Compound & Symmetry & System & measured & Functional & Remark & Result \\
\hline
HfCr2In & P4/mmm & - & - & r2SCAN & not the ground state & ΔH_f 0.16 eV atom⁻¹ \\
α-V2O5 & Pmmn & - & - & r2SCAN & - & hole effective mass m_h* harmonically averaged over directions 2.529 m_0 \\
Ir4Sb4SeS3 & R3 & - & - & LDA & - & calculated band gap 1.33 eV \\
Nb5In11 & P4mm & - & - & mBEEF & - & DOS within ~0.4 eV of E_F 0.470 states/eV per atom \\
WNi2 & Cmcm & - & - & r2SCAN & - & DOS within ~0.2 eV of E_F 0.706 states/eV per atom \\
ZrTiPd2Si2 & R3m & +2.4% biaxial strain in the (11-20) plane, other dimensions held & - & r2SCAN+rVV10 & - & hole effective mass m_h* harmonically averaged over directions 0.684 m_0; ΔE vs. the undeformed cell 21.14 meV per atom; ⟨σ_∥⟩ (tension positive) 7.669 GPa \\
Ta4Fe2NiPdSn4 & I-4 & - & - & r2SCAN & - & calculated band gap 0.61 eV \\
Pd5SnPb & P4/mmm & -1% uniaxial strain along [001] & - & PET-MAD-S 1.6 (machine-learned potential) & - & atomic volume 18.0 A^3/atom \\
Mg3Cu2Zn & Cmmm & - & - & LDA & - & DOS within ~0.2 eV of E_F 0.311 states/eV per atom \\
Li2CaZrAs4 & P4mm & -0.75% biaxial strain in the (110) plane & - & optB88-vdW & - & calculated band gap 0.00 eV \\
Cr5Cu & P4/mmm & - & - & BEEF-vdW & without LO-TO splitting & highest phonon wavenumber at q = 0 (without LO–TO splitting) 329 1/cm \\
C2F3N & P2_1/c & at 1.5 GPa & - & HISS+SOC & - & calculated band gap 9.47 eV \\
TiNi3 & P2_1/m & - & TiNi3 (DO24, P63/mmc): formation enthalpy = -140 kJ/mol & PET-OMat-S (machine-learned potential) & - & ΔH_f -0.43 eV atom⁻¹ \\
Cs2Rb2Hg2PAs & Pm & - & - & PBEsol & - & ΔH_f -0.24 eV atom⁻¹ \\
In4AlP2Sb3 & Imm2 & on the lattice of In4AlAs2Sb3 & - & PBEsol & - & calculated band gap 0.00 eV \\
ScGe2 & Cmcm & -1.6% biaxial strain in the (001) plane & - & PBEsol & - & DOS within ~0.2 eV of E_F 0.367 states/eV per atom; ΔE vs. the undeformed cell 5.007 meV per atom; ⟨σ_∥⟩ (tension positive) -2.897 GPa \\
Li4SnSiS6 & Cm & - & - & PET-OMat-S (machine-learned potential) & - & atomic volume 21.1 A^3/atom \\
Zr5NbC5 & C2/m & +0.75% uniaxial strain along [001] & - & HSEsol & - & atomic volume 13.5 A^3/atom \\
ZnGa2GeO6 & R3 & on the lattice of ZnIn2GeO6 & - & HSE06 & - & calculated minimum direct band gap 3.205 eV \\
Al5Ag & Pmma & - & - & HSE06 & - & calculated band gap 0.00 eV \\
Li2MnCl4 & I-42m & +2.4% biaxial strain in the (001) plane & - & HSE06 & - & calculated band gap 5.69 eV \\
CaPdSb & P6_3/mmc & - & - & PET-OMat-S (machine-learned potential) & - & atomic volume 24.9 A^3/atom \\
Y2SnC & P6_3/mmc & - & - & HISS & - & calculated band gap 0.00 eV \\
HfZrSi4C6 & Cm & -1% biaxial strain in the (001) plane & - & HSE06 & - & calculated band gap 1.22 eV \\